DFT results

formula	system	method	remark	result
amorphous SiO2 with 4.1 OH per nm²	reaction [C2H3O2]* + HfCp2Me2 → Me* + [C2H3O2]Hf(C5H5)2Me (HfCp2Me2 = bis(cyclopentadienyl)dimethylhafnium) at a full inhibitor layer of acetic acid (bound by AcOH + OH* → C2H3O2* + H2O; 3.4 per nm²), less one molecule per cell,, 1.45 nm² cell, gas at 10 Pa	transition-state theory on optB88-vdW//r2SCAN+rVV10	not checked against measurements; from a constrained structure, not a true saddle; one patch of a glass that a learned potential made; the slab has a lower form; the true top may be higher; with estimated vibrations	log10 of the rate constant of the reaction from the adsorbed state in s⁻¹ (250 °C) -5.4
wurtzite GaN with Sc on 41.7% of the cation sites	(0001) film at +2% biaxial strain, one quasi-random Ga28Sc20N48 cell	r2SCAN+rVV10	-	effective coordination number of Ga 4.0; mean bond length of Ga 1.977 Å; effective coordination number of Sc 4.0; mean bond length of Sc 2.095 Å; effective coordination number of N 3.9; mean bond length of N 2.018 Å
reaction [Mn(NH2OH)(H2O)5]²⁺ ⇌ [Mn(NH2OH)(OH)(H2O)4]⁺ + H⁺ in aqueous solution	ligand, in any protonation state: hydroxylamine	LC-ωPBE-D3(BJ)/SMD//B3LYP-D4 with no outer waters and a literature proton hydration energy	the same calculation in ωB97M-V/SMD missed its lab check; the method's mean absolute error on like measurements is 4.1 log units	pKa at 25 °C 8.5
first transition state in the aqueous cleavage of the Ge-O bond of Ge(OH)3-OSi(OH)3 (a cluster model of SiGe's oxide) by HF with H3O⁺	3 further explicit waters, etchant at 1 mol/L, its parts already together, associative path; at this point: Ge-F forms and H transfer	ωB97M-V/SMD//B3LYP-D4	-	Ge-O Wiberg bond order (bond to the leaving group) 0.71; intrinsic atomic orbital charge on the central Ge 1.79 e; intrinsic atomic orbital charge on the leaving O -0.97 e; Ge-F Wiberg bond order (forming bond) 0.16